Simulation summary

- m-hafnia, F at the O position (F_O), Wyckoff 4e, neighbour shell 3 × Hf + 1 × O, d_avg = 2.19 Å: r2SCAN (remark: this charge state isn't settled) d_min(F–Hf), q = 0 2.18 Å, F displacement from the ideal lattice site, charge state 0 0.06 Å, d_min(F–Hf), q = -1 2.11 Å, F displacement from the ideal lattice site, charge state -1 0.20 Å